First-principles data

SiBiTe3, Pb substituting for Bi in a sheet, 1 in 6 / DFT-r2SCAN / cell length a 7.328 Å / out-of-plane distance between the outermost atoms 4.017 Å / mean distance between the dopant and its 6 nearest neighbours 3.211 Å / ΔA$_{atom}$/A$_{atom}$ -0.201 %
orthorhombic cesium permanganate (Pnma, no. 62), (001) face, d$_{slab}$ = 4.0 Å / SG4 (remark: doubtful: it includes the strain energy of another functional's geometry) / E$_{surf}$ 0.06 J m-2